Computed values

compound	space group	functional	net moment [μB per atom]
CdSb	R3̄m, #166	r²SCAN+D4	0.00